DFT results

[SCAN] Y2ScAlO6 [P-6m2], neutral Li interstitial, 30-atom cell: calculated largest energy gap near the Fermi level = 3.271 eV, calculated energy gap between occupied and unoccupied states = 0.000 eV